Calculated properties

Q: What does r2SCAN give for PtCuIrNb (Pmmm, no. 47)?
A: The calculated bandgap energy is 0.00 eV.